Computed values

Ca4Hf5N8 in P-3m1 | r2SCAN+rVV10 | optical transmission window width above the lowest-energy plasmon: 0.00 eV | width of the energy window where the principal components of Re ε differ in sign: 0.26 eV | chroma: 36 | lightness index L*: 45 | redness (a*): 35 | b* value: -10
ordered K0.5Na0.5CaCl3 in R3 | r2SCAN | net spin moment: 0.00 μ_B/atom
Cs2AgPdI5 in Pmm2 | r2SCAN+rVV10 | DOS effective mass of electrons m_de: 0.30 m₀ | electron effective mass in the lightest direction: 0.29 m₀ | m*_e along the heaviest axis: 0.35 m₀ | energy of the next band above the CBM at the same k-point, relative to the CBM: 3.53 eV | density of states effective mass of holes m_dh: 2.72 m₀ | effective hole mass m_h* along the direction of smallest mass: 1.77 m₀
PrPd2Ag7 in P4/mmm, (100) face | r2SCAN | surface formation energy: 1.11 J/m2
Rb2Ti2O5 in C2/m | HSE06 | theoretical minimum vertical gap between the valence and conduction bands: 5.15 eV
Ti3Ta2Sb in P4/mmm | linear response in PBEsol | λ: 0.71
NaCu3O2 in R-3m | r2SCAN | net spin moment: 0.00 μ_B/atom
Li4MgRh6Sb6 in Im-3m | a learned potential, quasi-harmonic to first order, on a structure that the potential relaxed and DFT didn't | MLIP-predicted c-axis CTE at 300 K: 11.3 ×10⁻⁶ K⁻¹
Rb2TlSn3F9 in Amm2 | r2SCAN | mean atomic volume: 21.9 Å³ per atom
cotunnite-type SnCl2 | r2SCAN+rVV10 | theoretical minimum vertical gap between the valence and conduction bands: 2.95 eV [experiment: band gap = 3.9 eV]
KPt7(CN)15 in C2 | r2SCAN | formation energy ΔE_cp relative to the most competing phases: 199 meV/atom
rhombohedral LaFeO3 | r2SCAN+U | electron band mass: 17.45 m₀